Simulation summary

We ran MACE-MPA-0 (machine-learned potential) on ordered Na0.75Li1.25Se (space group P-43m) (remark: doubtful: the cell and its end members may not have kept one structure) and found that its ΔE_mix vs. Fm-3m Li2Se and Fm-3m Na2Se is 50.64 meV per atom.